Simulation summary

compound	space group	system	method	shear modulus [GPa]	Young's modulus E [GPa]
Mn3NiSi4	R3, No. 146	non-spin-polarized	r2SCAN	130	327
NiVN	P4/nmm, No. 129	-	r2SCAN	125	315
ScIrAl	Pnma, No. 62	-	r2SCAN	43.6	119
Gd2(CN2)3	C2/m, No. 12	-	r2SCAN+rVV10	43	113
ReNF	Pmn21, No. 31	non-spin-polarized	r2SCAN	104	267
V3OsB4	Pmm2, No. 25	-	PBE	169	424
BaTe2O7	C2/c	-	r2SCAN	61	152
PbSiO4	I41/amd, No. 141	-	r2SCAN	67	178